DFT results

Q: What does DD-PBE0 on HSE06 geometries give for an interstitial N atom in alpha-quartz silicon dioxide (charge -2, spin 1/2, about C1 symmetry, nucleus: O with 2 Si at 1.59 to 1.62 Å, 3.1 Å from the atom with the most spin) (remark: this charge is never the stable one)?
A: The isotropic ¹⁷O hyperfine coupling a is -3.00 MHz, the axial ¹⁷O hyperfine coupling b (A∥ = a + 2b) is -0.75 MHz, the quadrupole coupling eQVzz/h of ¹⁷O is -5.65 MHz and the net spin on the atom (in its Voronoi cell) is 0.005 electrons.

Q: What does HSE06 give for interstitial Au in monoclinic HfO2 (space group P21/c) (charge +2, spin 1/2, about Ci symmetry, nucleus: O with 1 Au at 2.10 Å and 3 Hf at 2.18 to 2.21 Å, 2.1 Å from the atom with the most spin, mean of 2 alike) (remark: this charge is never the stable one)?
A: The isotropic ¹⁷O hyperfine coupling a is -50.5 MHz, the axial ¹⁷O hyperfine coupling b (A∥ = a + 2b) is -24.3 MHz, the quadrupole coupling eQVzz/h of ¹⁷O is -5.17 MHz, the field-gradient asymmetry η is 0.56, the net spin on the atom (in its Voronoi cell) is 0.139 electrons and the net s spin on the atom (in its PAW sphere) is 0.007 electrons.

Q: What does r2SCAN on HSE06 geometries give for a pair made of an O-site vacancy and an interstitial H atom in sinoite (disilicon dinitride oxide) (charge -2, spin 1/2, about C1 symmetry, nucleus: O with 2 Si at 1.62 to 1.64 Å, 3.73 Å from the atom with the most spin) (remark: in a test radical the isotropic part was over 25% off the all-electron value)?
A: The isotropic ¹⁷O hyperfine coupling a is -7.67 MHz and the axial ¹⁷O hyperfine coupling b (A∥ = a + 2b) is -2.32 MHz.

Q: What does DD-PBE0 on HSE06 geometries give for Pt incorporated on the Ga sublattice in InGaZnO4 (IGZO) (space group P2/m, No. 10) (Ga and Zn ordered in rows, charge 0, spin 1/2, about Cs symmetry, nucleus: O with 1 Ga at 1.83 Å, 1 Zn at 2.01 Å and 1 Pt at 2.02 Å, 2.02 Å from the atom with the most spin, mean of 2 alike)?
A: The isotropic ¹⁷O hyperfine coupling a is -4.35 MHz, the axial ¹⁷O hyperfine coupling b (A∥ = a + 2b) is -7.92 MHz, the quadrupole coupling eQVzz/h of ¹⁷O is 5.99 MHz and the net spin on the atom (in its Voronoi cell) is 0.045 electrons.

Task: estimate the DD-PBE0 on HSE06 geometries result for interstitial Cu in alpha-Al2O3 (space group R-3c) (charge 0, spin 1/2, about C1 symmetry, nucleus: O with 4 Al at 1.89 to 2.03 Å and 1 Cu at 2.33 Å, 3.7 Å from the atom with the most spin) (remark: this charge is never the stable one).
Answer: isotropic ¹⁷O hyperfine coupling a -20.3 MHz, axial ¹⁷O hyperfine coupling b (A∥ = a + 2b) -1.56 MHz, quadrupole coupling eQVzz/h of ¹⁷O 2.14 MHz and net spin on the atom (in its Voronoi cell) 0.013 electrons

Task: estimate the DD-PBE0 on HSE06 geometries result for Al on Hf's site in HfZrO4 (space group Pc) (polar orthorhombic phase, Hf and Zr in alternate (001) planes, charge +1, spin 1, about C1 symmetry, nucleus: O with 1 Hf at 2.02 Å, 1 Zr at 2.12 Å and 1 O at 2.26 Å, 2.78 Å from the atom with the most spin) (remark: a lower, rearranged state exists).
Answer: isotropic ¹⁷O hyperfine coupling a -19.3 MHz, axial ¹⁷O hyperfine coupling b (A∥ = a + 2b) -47.1 MHz, quadrupole coupling eQVzz/h of ¹⁷O -10.0 MHz and net spin on the atom (in its Voronoi cell) 0.592 electrons

Q: What does PBEsol on HSE06 geometries give for N on O's site in MgO (space group Fm-3m) (charge 0, spin 1/2, about D3d symmetry, nucleus: O with 6 Mg at 2.10 Å, 5.94 Å from the atom with the most spin, mean of 6 alike)?
A: The isotropic ¹⁷O hyperfine coupling a is -0.30 MHz, the axial ¹⁷O hyperfine coupling b (A∥ = a + 2b) is -0.52 MHz, the quadrupole coupling eQVzz/h of ¹⁷O is -0.09 MHz and the net spin on the atom (in its Voronoi cell) is 0.003 electrons.

Q: What does r2SCAN on HSE06 geometries give for Na incorporated on the Ga sublattice in beta-gallia (space group C2/m, No. 12) (charge -1, spin 1/2, on the Ga site with 6 O at a mean 2.00 Å, about C1 symmetry, nucleus: O with 3 Ga at 1.84 to 1.97 Å, 2.8 Å from the atom with the most spin) (remark: in a test radical the isotropic part was over 25% off the all-electron value)?
A: The isotropic ¹⁷O hyperfine coupling a is -18.6 MHz and the axial ¹⁷O hyperfine coupling b (A∥ = a + 2b) is -14.2 MHz.

Task: estimate the r2SCAN on HSE06 geometries result for an oxygen–titanium divacancy in anatase (titania) (charge -1, spin 1/2, about Cs symmetry, nucleus: O with 3 Ti at 1.93 to 2.00 Å, 2.66 Å from the atom with the most spin, mean of 2 alike) (remark: this charge is never the stable one; in a test radical the isotropic part was over 25% off the all-electron value).
Answer: isotropic ¹⁷O hyperfine coupling a -13.4 MHz and axial ¹⁷O hyperfine coupling b (A∥ = a + 2b) -8.81 MHz

Q: What does HSE06 give for a native O interstitial in monoclinic zirconium oxide (space group P2_1/c, No. 14) (charge +1, spin 1/2, about C1 symmetry, nucleus: O with 1 O at 1.36 Å and 3 Zr at 2.20 to 2.38 Å, 1.36 Å from the atom with the most spin) (remark: this charge is never the stable one)?
A: The isotropic ¹⁷O hyperfine coupling a is -20.3 MHz, the axial ¹⁷O hyperfine coupling b (A∥ = a + 2b) is -34.6 MHz, the quadrupole coupling eQVzz/h of ¹⁷O is -15.5 MHz, the field-gradient asymmetry η is 0.30, the net spin on the atom (in its Voronoi cell) is 0.172 electrons and the net s spin on the atom (in its PAW sphere) is 0.003 electrons.

Q: What does r2SCAN on HSE06 geometries give for a Si-on-Hf antisite defect in hafnon (hafnium orthosilicate) (charge +2, spin 1, about C1 symmetry, nucleus: O with 1 Si at 1.57 Å and 1 Hf at 2.06 Å, 2.85 Å from the atom with the most spin) (remark: a lower, rearranged state exists; in a test radical the isotropic part was over 25% off the all-electron value)?
A: The isotropic ¹⁷O hyperfine coupling a is -10.9 MHz and the axial ¹⁷O hyperfine coupling b (A∥ = a + 2b) is -9.39 MHz.

Task: estimate the r2SCAN on HSE06 geometries result for an oxygen–zinc divacancy in wurtzite zinc(II) oxide (charge +2, spin 1, about Cs symmetry, nucleus: O with 4 Zn at 1.95 to 1.98 Å, 3.04 Å from the atom with the most spin, mean of 2 alike, the higher in isotropic coupling's size of 2 such) (remark: in a test radical the isotropic part was over 25% off the all-electron value).
Answer: isotropic ¹⁷O hyperfine coupling a -2.57 MHz and axial ¹⁷O hyperfine coupling b (A∥ = a + 2b) -3.84 MHz